{"formula": "NbIrP", "sg": "P-62m", "xc": "WC", "density of states within about 0.2 eV of the Fermi level [states/eV per atom]": 0.688}
{"formula": "La4SnSe3", "sg": "I4/mmm", "case": "-0.8% [100] uniaxial strain", "xc": "DFT-r2SCAN", "lowest optical phonon at the zone centre (negative if imaginary) [cm⁻¹]": 67.50}
{"formula": "Lu2Co2Al", "sg": "Immm", "xc": "SevenNet-l3i5 (machine-learned potential)", "bulk modulus [GPa]": 98}
{"formula": "NbPtSi2", "sg": "P4/nmm", "xc": "PET-OMat-S (machine-learned potential)", "formation energy [eV/atom]": -0.5}
{"formula": "RuCd2", "sg": "P4/mmm", "case": "same cell size and shape as RuIn2", "xc": "MACE-MPA-0 (machine-learned potential)", "remark": "without LO-TO splitting", "highest zone-center phonon frequency [cm-1]": 209}
{"formula": "Ca2ReNi2", "sg": "C2/m", "xc": "DFT-PBEsol", "density [g/cm³]": 6.908, "mean distance to the nearest neighbour [Å]": 2.632, "lattice constant a [Å]": 6.429, "lattice constant b [Å]": 9.104, "lattice constant c [Å]": 4.057, "β of the conventional cell [°]": 129.0}
{"formula": "YCu2P2", "sg": "P-3m1", "xc": "HSE03", "density of states within about 0.2 eV of the Fermi level [states/eV per atom]": 0.414}
{"formula": "Hf6NiSb2", "sg": "P-62m", "xc": "DFT-HSE06", "volume [Å³/atom]": 21}
{"formula": "FePt2In", "sg": "P4/mmm", "xc": "SOGGA", "remark": "not the ground state", "volume [Å³/atom]": 15}
{"formula": "FeF4", "sg": "Cmmm", "xc": "DFT-HSE06", "remark": "not the ground state; doubtful: the result may have an error that comes from the set-up or the analysis", "largest spin moment on one atom [μB]": 3.392}
{"formula": "MgSiP2", "sg": "Cm", "xc": "DFT-PBEsol", "formation energy [eV/atom]": -0.4}
{"formula": "HfTiN", "sg": "P4/nmm", "xc": "DFT-r2SCAN", "resistivity times mean free path, ρλ (along c) [10⁻¹⁶ Ω m²]": 54.01}
{"formula": "BaLaF5", "sg": "C2/c", "xc": "r2SCAN+SOC", "formation energy [eV/atom]": -4.4}
{"formula": "NiGaSn", "sg": "F-43m", "xc": "DFT-r2SCAN", "remark": "without LO-TO splitting", "highest zone-center phonon frequency [cm-1]": 203}
{"formula": "B19 MoRh", "case": "+2.4% [010] uniaxial strain", "xc": "PET-OMAD-S (machine-learned potential)", "lowest optical phonon at the zone centre (negative if imaginary) [cm⁻¹]": 97.13}
{"formula": "tetragonal SrC2", "sg": "I4/mmm", "case": "-2.4% biaxial strain in the (110) plane", "xc": "DFT-PBEsol", "energy relative to the unstrained cell [meV/atom]": 13.39, "mean in-plane stress, positive in tension [GPa]": -4.545}